Calculated properties

| crystal | case | method | remark | mean length of the stretching bonds [Å] |
|---|---|---|---|---|
| α-cristobalite SiO2(101) with 4.9 single silanols per nm² | band of the Si-O stretch of OH bonded to Si (one mode per cell) at the reacting site after the step O-H* + Hf(NEt2)4 → O-Hf(NEt2)3* + HNEt2, 1.6 nm² cell | GGA-PBEsol | the product may have lower forms | 1.613 |